Computed values

- (0001)-oriented AlVO3 surface [R-3], 9.1 Å film: PBE (remark: doubtful: it includes the strain energy of another functional's geometry) γ_surf 1.65 J m-2
- Al12SbP3As8 [Cm]: PBE orientationally averaged effective hole mass (harmonic average) 0.264 m_0, alloy formation enthalpy from the Imm2 parent compounds Al3PAs2 and Al3SbAs2 6.517 meV per atom